DFT results

gadolinium orthoborate (GdBO3) (#62) was studied in r2SCAN+rVV10, where its ρ_calc equals 6.56 g/cm3, its energy above the lowest-energy combination of other phases equals 32 meV atom⁻¹ and its atomization energy per atom equals 7.16 eV per atom.
Within G0W0 with spin-orbit coupling, Bi3O3(OH)Cl2 (P1) is found to have a calculated band-gap energy of 3.89 eV.
Within GW (G₀W₀@r2SCAN), MgF2·4H2O (I4/m) is found to have a calculated band-gap energy of 9.91 eV.
BaIn2Sn4 (Cc) was studied in PBE, where its volume equals 36.3 Å³ per atom.
Within r2SCAN, RuGa2 (#70) is found to have a ρ_calc of 9.51 g/cm3, an energy above the lowest-energy combination of other phases of -66 meV atom⁻¹ and an atomization energy per atom of 4.43 eV per atom.
Within r2SCAN, YCuZnAs2 (#156) is found to have an E_f of -0.81 eV per atom.
Ba2InTaO6 (P4/mmm) was studied in r2SCAN, where its magnetic moment per atom equals 0.00 μB/atom.
HgBe4Te5 (#82) was studied in HSE06, where its volume equals 24.4 Å³ per atom.
LiTl2GaF6 (#225) was studied in HSE06, where its E_f equals -2.47 eV per atom.
B1 cerium mononitride was studied in r2SCAN (remark: the magnetic order is undecided), where its magnetic moment per atom equals 0.34 μB/atom.
InVMoO7 (#160) was studied in r2SCAN, where its E_f equals -2.17 eV per atom.
Within r2SCAN+U, CrRh2VO6 (#146) is found to have a largest atomic magnetic moment of 2.43 μ_B, a saturation magnetisation μ_0M_s of 0.57 T and a magnetic energy difference ΔE = E_other − EFM (lowest-energy other order) of 5 meV per magnetic atom.
Within r2SCAN, Cr2UO6 (#162) is found to have an E_f of -2.81 eV per atom.
PrRu2In2B (#123) was studied in PBE, where its E_f equals -0.32 eV per atom.
EuMgAu (#62) was studied in PBE, where its largest atomic magnetic moment equals 6.78 μ_B, its saturation magnetisation μ_0M_s equals 0.00 T, its abs(P(EF)) equals 0.0 % and its magnetic energy difference ΔE = E_other − EFM (lowest-energy other order) equals -1 meV per magnetic atom.
CsOsWO6 (#74) was studied in r2SCAN+rVV10, where its largest atomic magnetic moment equals 1.13 μ_B, its saturation magnetisation μ_0M_s equals 0.00 T and its magnetic energy difference ΔE = E_other − EFM (lowest-energy other order) equals -121 meV per magnetic atom.